crystal; space group; functional; permittivity at 633 nm (ε1); permittivity at 633 nm (ε2)
InAuLa; Pnma; r2SCAN; -1.5; 22
PtFeV2; P4/mmm; r2SCAN; 0.20; 35
Sn4Rh6La; P-6m2; r2SCAN; 0.00; 21
SnNiBa; Pnma; r2SCAN; 1.1; 9.8
ScCuZnIn; F-43m; r2SCAN; 6.1; 31
MoNb3Sr4O12; Im-3m; r2SCAN+U; 4.5; 0.28
Mg4La3Si4; Immm; r2SCAN; 8.4; 14
Ca2Ag2Al; C2/m; r2SCAN; -12; 12
LaY3Cu2; P4/mmm; r2SCAN; -7.6; 13
La3Zn2Ga; Cmmm; r2SCAN; -5.1; 23
Al2Co3Si; P4/mmm; r2SCAN; 4.5; 11
Ru2Y2La; P4/mbm; r2SCAN; 0.79; 26
Ni4Ca2Ge3P; P-4m2; r2SCAN; -5.9; 10
AuTa5; Cmmm; r2SCAN; -5.2; 22
SnNi6Sb; Pmm2; r2SCAN; -5.6; 14
Hf4SiN3; P6_3/mmc; r2SCAN; -11; 24
Zn5Cu2NbTi2; P4/mbm; r2SCAN; -2.7; 26
Hf5Co2Pt; I4/mcm; r2SCAN; -1.5; 24
RhMoV; P4/nmm; r2SCAN; 0.80; 40
Ga4Pd8Sr; I4/mmm; r2SCAN; -5.4; 16
Zn2Y2Ca; P4/mbm; r2SCAN; -7.1; 11
CuPt5Mg2B2; P4/mbm; r2SCAN; -2.2; 20
Al8Pd3Y3; Immm; r2SCAN; -5.5; 22
AgRhLa; Pmma; r2SCAN; -0.08; 21